{"compound": "one adsorbed magnesium atom at a step with a triangular microfacet (B type) on the (111) surface of gold", "method": "PBEsol", "remark": "the same calculation in r2SCAN+rVV10 missed its lab check on metal adatoms", "atomic adsorption energy at the ascending step edge, relative to the free atom (negative if bound) [eV]": -3.005}
{"compound": "one adsorbed rhodium atom at a step with a triangular microfacet (B type) on the (111) surface of aluminum", "method": "r2SCAN+rVV10", "remark": "this method missed its lab check on metal adatoms; the adatom is metastable, as it's lower once it enters or rearranges the surface", "atomic adsorption energy at the ascending step edge, relative to the free atom (negative if bound) [eV]": -6.779}
{"compound": "isolated Hf adatom at a close-packed step edge of Rh(100)", "method": "RPBE", "remark": "the same calculation in r2SCAN+rVV10 missed its lab check on metal adatoms", "atomic adsorption energy at the ascending step edge, relative to the free atom (negative if bound) [eV]": -7.970}
{"compound": "one adsorbed iridium atom at a step with a triangular microfacet (B type) on the (0001) surface of osmium", "method": "RPBE", "remark": "the same calculation in r2SCAN+rVV10 missed its lab check on metal adatoms", "atomic adsorption energy at the ascending step edge, relative to the free atom (negative if bound) [eV]": -6.183}
{"compound": "isolated Ag adatom at a close-packed step edge of V(110)", "method": "PBEsol", "remark": "the same calculation in r2SCAN+rVV10 missed its lab check on metal adatoms", "atomic adsorption energy at the ascending step edge, relative to the free atom (negative if bound) [eV]": -3.565}
{"compound": "a single Au adatom at a B step (with a triangular microfacet) of Co(0001)", "method": "RPBE", "remark": "the same calculation in r2SCAN+rVV10 missed its lab check on metal adatoms", "atomic adsorption energy at the ascending step edge, relative to the free atom (negative if bound) [eV]": -2.951}
{"compound": "single rhodium adatom at an A-type step, with its square microfacet, on Hf(0001)", "method": "RPBE", "remark": "the same calculation in r2SCAN+rVV10 missed its lab check on metal adatoms; the slab's magnetism may be an artefact", "atomic adsorption energy at the ascending step edge, relative to the free atom (negative if bound) [eV]": -6.852}
{"compound": "one adsorbed cobalt atom at a step with a triangular microfacet (B type) on the (0001) surface of magnesium", "method": "RPBE", "remark": "the same calculation in r2SCAN+rVV10 missed its lab check on metal adatoms; the adatom is metastable, as it's lower once it enters or rearranges the surface", "atomic adsorption energy at the ascending step edge, relative to the free atom (negative if bound) [eV]": -2.831}